Computed values

When MnFeVSb$_2$P$_6$O$_{24}$ [R3] is calculated with r2SCAN+U (remark: the magnetic order is undecided), the largest local moment is 4.41 μ_B, the magnetic polarization J is 0.05 T and the ferromagnetic stabilization energy relative to the lowest competing magnetic order is -3 meV per magnetic atom.

We ran r2SCAN+rVV10 on Li2FeO4 [Fd-3m] and found that its largest local moment is 1.17 μ_B, its magnetic polarization J is 0.00 T and its ferromagnetic stabilization energy relative to the lowest competing magnetic order is -85 meV per magnetic atom.